We ran PBEsol on the point defect Sb_S (site 4 of 5) in 15R-ZnS (dopant: Sb, 20%) (remark: doubtful) and found that its net μ_spin per cell is 0.306 Bohr magnetons and its maximum atom-resolved spin moment is 0.116 Bohr magnetons. We ran r2SCAN on the point defect V_Ga⁰ (site 2 of 4) in Ce₂NiGa₁₀ in I4/mmm, tetragonal (calculated in a cell of 26 atoms) (remark: doubtful) and found that its net μ_spin per cell is 2.863 Bohr magnetons. When the point defect As_Ge in spinel Ni₂GeO₄ (substitution level 1/4) is calculated with r2SCAN+rVV10, the net μ_spin per cell is 15.04 Bohr magnetons and the maximum atom-resolved spin moment is 1.654 Bohr magnetons. We ran r2SCAN on Bi substituting for Se (site 3 of 3) in Cs2La2SSe3 in P3m1 (1 in 12) and found that its net μ_spin per cell is 1 Bohr magnetons and its maximum atom-resolved spin moment is 0.511 Bohr magnetons. When Mg substituting for Li in LiSr2CuO4 in P4/mmm (1 in 4) is calculated with MGGAC (remark: doubtful), the net μ_spin per cell is 0.051 Bohr magnetons and the maximum atom-resolved spin moment is 0.026 Bohr magnetons. When the point defect Br_S (site 2 of 3) in wurtzite-stannite Cu₂CdGeS₄ (substitution level 1/16) is calculated with PBEsol, the net μ_spin per cell is 0.926 Bohr magnetons and the maximum atom-resolved spin moment is 0.168 Bohr magnetons. We ran r2SCAN on the point defect Rh_Zr in c-Zr₃N₄ (dopant: Rh, 16.7%) and found that its net μ_spin per cell is 0.984 Bohr magnetons and its maximum atom-resolved spin moment is 0.445 Bohr magnetons. When the point defect Cd_Ir in Ca₄IrO₆ in R3̄c, rhombohedral (substitution level 1/4) is calculated with r2SCAN+rVV10, the net μ_spin per cell is 5 Bohr magnetons and the maximum atom-resolved spin moment is 0.859 Bohr magnetons. When Br substituting for O (6-fold site) in tetragonal SrTiO3 in I4/mcm (1 in 24) is calculated with HISS (remark: doubtful), the net μ_spin per cell is 0.500 Bohr magnetons and the maximum atom-resolved spin moment is 0.056 Bohr magnetons. When Zr substituting for V (site 2 of 2) in SrTa2V2O11 in Cm (1 in 4) is calculated with PBEsol, the net μ_spin per cell is 1 Bohr magnetons and the maximum atom-resolved spin moment is 0.529 Bohr magnetons. We ran HSE06+D3(BJ) on I substituting for S (site 1 of 7) in Hf3ZrS7Se in P3m1 (1 in 28) (remark: doubtful) and found that its net μ_spin per cell is 0.500 Bohr magnetons and its maximum atom-resolved spin moment is 0.063 Bohr magnetons. We ran r2SCAN on Mn substituting for Co in RhCoZnSn in F-43m (25% Mn) (remark: doubtful) and found that its net μ_spin per cell is 7.325 Bohr magnetons. When V substituting for Hf in Ba2HfTe4 in P21/m (1 in 4) is calculated with TM, the net μ_spin per cell is 1 Bohr magnetons and the maximum atom-resolved spin moment is 1.061 Bohr magnetons. We ran r2SCAN on the point defect Nb_Ca in sodalite-type Ca₄Al₆O₁₃ (substitution level 1/8) and found that its net μ_spin per cell is 3 Bohr magnetons. We ran r2SCAN+rVV10 on the point defect Fe_Mo (site 1 of 2) in Mo₂SnS₆ in P3m1, trigonal (substitution level 1/8) (remark: doubtful: the moment doesn't fit the electron count, so bands are partly filled on this k-mesh) and found that its net μ_spin per cell is 2.125 Bohr magnetons and its maximum atom-resolved spin moment is 2.679 Bohr magnetons. When the point defect Cd_Ni in γ-Ni₂SiO₄ (substitution level 1/8) is calculated with r2SCAN+rVV10, the net μ_spin per cell is 14 Bohr magnetons and the maximum atom-resolved spin moment is 1.667 Bohr magnetons. We ran PBEsol on a neutral Mn-on-Cr antisite in a sheet of MnCr2O8 (33-atom cell) and found that its net μ_spin per cell is 10 Bohr magnetons and its maximum atom-resolved spin moment is 2.389 Bohr magnetons. When the point defect Ru_Mg in MgB₄ in Pnma, orthorhombic (substitution level 1/8) is calculated with PBEsol (remark: doubtful: the moment doesn't fit the electron count, so bands are partly filled on this k-mesh), the net μ_spin per cell is 0.889 Bohr magnetons and the maximum atom-resolved spin moment is 0.501 Bohr magnetons. When a neutral Cd vacancy (site 3 of 5) in Cd5Zn3S7Se in P3m1 (48-atom cell) is calculated with r2SCAN+D4 (remark: doubtful), the net μ_spin per cell is 0.417 Bohr magnetons and the maximum atom-resolved spin moment is 0.097 Bohr magnetons. When Fe substituting for Mo (next to 6 S) in WMo3S6Te2 in P-6m2 (1 in 9) is calculated with LDA (remark: doubtful: the moment doesn't fit the electron count, so bands are partly filled on this k-mesh), the net μ_spin per cell is 2.204 Bohr magnetons and the maximum atom-resolved spin moment is 1.984 Bohr magnetons. When the point defect O_F in matlockite-type BaFI in P4/nmm, tetragonal (substitution level 1/8) is calculated with PBEsol+D3(BJ), the net μ_spin per cell is 0.937 Bohr magnetons and the maximum atom-resolved spin moment is 0.431 Bohr magnetons. We ran GAM on a neutral Rb vacancy (site 2 of 3) in Rb3BiF6 in R3 (30-atom cell) and found that its net μ_spin per cell is 1 Bohr magnetons and its maximum atom-resolved spin moment is 0.251 Bohr magnetons. We ran LDA on Sc substituting for Ba (20-fold site) in orthorhombic Ba2SiO4 in Pnma (1 in 8) and found that its net μ_spin per cell is 1 Bohr magnetons and its maximum atom-resolved spin moment is 0.296 Bohr magnetons. When the point defect Clᵢ⁰ in Cs₃CoCl₅ in I4/mcm, tetragonal (calculated in a cell of 36 atoms) is calculated with r2SCAN, the net μ_spin per cell is 13 Bohr magnetons and the maximum atom-resolved spin moment is 2.832 Bohr magnetons.